Simulation summary

1. monoclinic BaFeP<sub>2</sub>O<sub>8</sub> (space group C2/m): r2SCAN+U minimum P–O interatomic distance 1.52 Å, minimum Fe–O interatomic distance 1.90 Å, minimum Ba–O interatomic distance 2.78 Å